DFT results

According to DFT (PBEsol), a Cu₄Pt₃(1 0 0) slab (I4/mmm) (5.5 Å thick) has a density of states within about 0.2 eV of the Fermi energy of 0.832 states/eV per atom. According to HSEsol, Zn₄MgS₄Se (Imm2) has a theoretical minimum vertical band gap of 2.951 eV. At the r2SCAN meta-GGA level, a half-Heusler lithium magnesium nitride(1 1 0) slab (8.8 Å thick) shows an EA of 2.47 eV. At the optB86b-vdW level, the Br_{S} defect (site 3 of 7) in Mo₃TaS₇Se (P3m1) (1/28 substitution) shows a density of states within about 0.4 eV of the Fermi energy of 0.140 states/eV per atom. At the HISS level, a GaRh₂Sc₄(0001) slab (R3̄m) (7.3 Å thick) (remark: doubtful) shows a WF of 2.84 eV. At the DFT-LDA level, the Bi_{Se} defect (site 4 of 4) in Ga₅In₃Se₄S₄ (P3m1) (1/12 substitution) (remark: doubtful: it includes the strain energy of another functional's geometry) shows a substitutional energy of 2.20 eV. At the HSE06 hybrid DFT level, a WTa₃(0001) slab (R3̄m) (5.6 Å thick) shows a WF of 3.70 eV. At the r²SCAN+D3(BJ)-ATM level, the (110) surface of La2InGa (Fm-3m) (8.1 Å film) shows a WF of 3.38 eV. At the MACE-MPA-0 (machine-learned potential) level, the Mg_{Zn} defect in ZnCo₂ScGe₂ (P3̄m1) (1/6 substitution) shows a substitutional energy of -0.10 eV. According to r2SCAN meta-GGA, a PdPtFeV(1 0 0) slab (I4̄m2) (5.6 Å thick) (remark: doubtful) has a total magnetic moment per atom of 1.20 μB/atom. At the MACE-MPA-0 (machine-learned potential) level, TiCoSn (P63/mmc) shows a second-order elastic constant C44 of 41.20 GPa, a Poisson's ratio ν_H in the Hill approximation of 0.396, a polycrystalline P-wave velocity of 4.948 km/s, a transverse sound velocity v_t of the polycrystalline aggregate of 2.057 km/s and a Debye temperature Θ_D from the average sound velocity of 276.5 K. According to DFT (PBEsol), an atomically thin sheet of Al₃GaN₃Sb (P3m1) (number of layers: 1) (remark: doubtful) has a density of states within about 0.2 eV of the Fermi energy of 0.221 states/eV per atom.